γ-InSe [R3m], interstitial Mn (Mn_i) by DFT-HSE06 => distance from the Mn atom to its nearest neighbour, Se (charge +2) 2.73 Å, distance from the Mn atom to its nearest neighbour, Se (charge 0) 2.49 Å